First-principles data

ordered Zr0.2Ti0.8N in I4/m, oxygen at the nitrogen position (next to 5 Ti and 1 Zr), 1 in 15 by DFT (PBEsol) -> cell parameter a 6.781 angstrom, lattice constant c 4.306 angstrom, ⟨dNN⟩ (dopant site, 6-fold coordination) 2.236 angstrom, ΔV/V (per-atom volumes) 0.293 %
K2TlInO4 in P2/m, neutral indium antisite on the thallium site, 32-atom cell by r2SCAN meta-GGA -> average nearest-neighbor outward relaxation at the defect site -0.079 angstrom, maximum host-atom displacement 0.082 angstrom
CsSrBr3 in R-3, (11-20) face, 8.1 Å film by DFT (PBEsol) -> VBM depth below vacuum 6.55 eV
MoBiF6 in R-3, neutral bismuth vacancy, 32-atom cell, from the pure elements by MS-B86bl (remark: doubtful: it includes the strain energy of another functional's geometry) -> defect formation energy 0.96 eV
Mg2Pb3Se3S2 in Imm2 by DFT (PBEsol) -> me* 0.24 m0
SnAl2O4 in Ama2, neutral Sn-on-Al antisite, 42-atom cell, from the pure elements by r2SCAN meta-GGA -> defect formation energy 5.88 eV
Cs2NiP2S6 in P21/c, neutral P vacancy, 44-atom cell by HSE06 hybrid DFT (remark: doubtful: two programs disagree under PBEsol) -> M_tot per cell 5 μ_B
Sc2GeTe in R-3m, neutral Sc-on-Ge antisite, 28-atom cell, from the pure elements by MACE-MPA-0 (machine-learned potential) -> defect formation energy 3.63 eV
VSiSb in P4/nmm, (100) face, 3.5 Å film by r2SCAN meta-GGA -> average nearest-neighbor distance 2.553 angstrom, extent of the slab's atomic coordinates along the surface normal 1.908 angstrom, shortest nearest-neighbor distance 2.425 angstrom
akimotoite (MgSiO3) in R-3, antimony at the magnesium position, 1 in 14 by r2SCAN meta-GGA (remark: doubtful: the cell isn't fully relaxed) -> M_tot per cell 1 μ_B, largest atomic spin magnetic moment 0.215 μ_B
Re2SeTe3 in P-1, sheet, 1 layer by BEEF-vdW -> E_vac − E_CBM 4.00 eV
CaTl2O4 in Cmcm, lead at the thallium position, 1 in 12 by r2SCAN meta-GGA -> ΔE_sub -0.56 eV
Mg3Y3Cu2Ga in P-62m by PET-OMat-S (machine-learned potential) -> stiffness matrix element C44 38.61 GPa, isotropic Poisson ratio (VRH) 0.337, isotropic aggregate VP 4.361 km s⁻¹, isotropic aggregate VS 2.164 km s⁻¹, Debye temperature derived from elastic moduli 257.9 K
Ta2Pt4Ni3, thin (001)-oriented layer, about 8 Å thick (on the ordered crystal's own axes), with Cu for the outermost Ni by HSE06 hybrid DFT -> calculated energy gap 0.00 eV
BaSr2RuSb2O6 in P3m1 by r2SCAN meta-GGA -> calculated energy gap 0.00 eV
ZrV6MnFe in Cm by SevenNet-l3i5 (machine-learned potential) -> average volume per atom 13.8 Å³/atom
AuCu3-type UPb3 in Pm-3m, (111) surface, 10.9 Å film by optPBE-vdW (remark: not the ground state; doubtful: the cell isn't fully relaxed) -> magnetic moment 0.68 μ_B/atom
CsBiSe2 in R-3m by HSE06 hybrid DFT -> calculated maximum gap around the Fermi energy 1.577 eV, calculated E_LUMO − E_HOMO 1.577 eV
Zr2AuAg in P4/mmm, (110) face, 8.6 Å film by HSEsol+SOC -> calculated energy gap 0.00 eV
Heusler YCu2In, (110) face, 4.6 Å film by DFT (PBEsol) -> electron work function 3.44 eV
CdZn3S3Se in Pma2, copper at the cadmium position, 1 in 4 by PET-OMat-S+D3(BJ) (machine-learned potential) -> ΔE_sub 1.01 eV
Ni2Se3 in R-3c, (10-11) face, 7.5 Å film by HSE06 hybrid DFT -> electron work function 5.48 eV
Ni2Cu4Al in R3m by r2SCAN meta-GGA -> magnetic moment 0.06 μ_B/atom
MgHfAs2 in R3m by HSE06 hybrid DFT (remark: doubtful: it includes the strain energy of another functional's geometry) -> E_form -0.84 eV/atom